First-principles data

| compound | space group | theory | remark | result |
|---|---|---|---|---|
| BaSiO3(001) on HfSe3(001) | - | r²SCAN+rVV10 | - | work of interfacial separation 0.314 J/m2; shortest nearest-neighbour distance across the interface 3.00 Å; interface dipole Δ -0.324 eV |
| Ni(111) on Al5C3N(0001) | - | r²SCAN+rVV10 | this method failed a lab check: work of separation | work of interfacial separation 1.86 J/m2 |
| Pt(111) on Cu6Sn5(100) | - | r²SCAN+rVV10 | - | work of interfacial separation 3.15 J/m2; shortest nearest-neighbour distance across the interface 2.53 Å; contact potential difference V_CPD 1.22 eV |
| a-Al0.5Sc0.5O1.29N0.14 deposited on 4H-SiC | - | r²SCAN with hybrid band edges | a learned potential made the glass | hole injection barrier 1.58 eV |
| Fm-3m Al(100) on Pm-3m PbTiO3(100) | - | r²SCAN+rVV10 | this method failed a lab check: work of separation | work of interfacial separation 1.63 J/m2 |
| P63/mmc AgAlO2(10-10) on R-3m Sr2NI(10-14) | - | r²SCAN+rVV10 with HSE06 band edges | - | valence-band edge of AgAlO2 above that of Sr2NI -2.05 eV; conduction-band edge of AgAlO2 above that of Sr2NI -1.98 eV |
| Pmmn Cu3Sn(100) on P63/mmc Dy(0001) | - | r²SCAN+rVV10 | - | work of interfacial separation 2.72 J/m2; shortest nearest-neighbour distance across the interface 2.78 Å; contact potential difference V_CPD 1.41 eV |
| Sn(110) on HgPo(110) | - | r²SCAN+rVV10 | - | work of interfacial separation 1.07 J/m2; shortest nearest-neighbour distance across the interface 2.80 Å; contact potential difference V_CPD -0.281 eV |
| Be2Ge2AsP3 | C2 | derived from HSE06 and from an estimate of the branch point (r²SCAN) | - | shifted charge neutrality level (CNL) relative to the CBM -1.149 eV |
| PrAlO3(01-12) on Si(100), coincidence cell 3 | - | r²SCAN+rVV10 | - | shortest nearest-neighbour distance across the interface 1.65 Å |
| I4/mmm XeF2(101) on F-43m InP(110) | - | r²SCAN+rVV10 | - | work of interfacial separation 0.858 J/m2; shortest nearest-neighbour distance across the interface 2.02 Å; interface dipole Δ 0.931 eV |
| Ni3S2(10-11) on AcH2(110) | - | r²SCAN+rVV10 | - | work of interfacial separation 1.67 J/m2; shortest nearest-neighbour distance across the interface 2.72 Å; contact potential difference V_CPD 2.92 eV |
| CdF2(110) on CuGaS2(101), coincidence cell 2 | - | r²SCAN+rVV10 | - | work of interfacial separation 0.979 J/m2; shortest nearest-neighbour distance across the interface 1.86 Å; interface dipole Δ -1.21 eV |
| Ga0.8125Al0.1875N–Al0.9375In0.0625N heterointerface (substrate: In0.125Al0.875N(10−10)) | - | HSE06 + SOC | this method failed a lab check: barrier for holes | valence-band edge of Ga0.8125Al0.1875N above that of Al0.9375In0.0625N 0.466 eV |
| In(101)/ScNiSb(110) Schottky contact | - | r²SCAN+rVV10 with HSE06 band edges | this method failed a lab check: a barrier's change between two metals on one substrate | electron injection barrier 0.215 eV; hole injection barrier 0.146 eV |
| ZrMo2(111) on LaRh2(111) | - | r²SCAN+rVV10 | - | work of interfacial separation 4.73 J/m2; shortest nearest-neighbour distance across the interface 2.67 Å; contact potential difference V_CPD -0.0771 eV |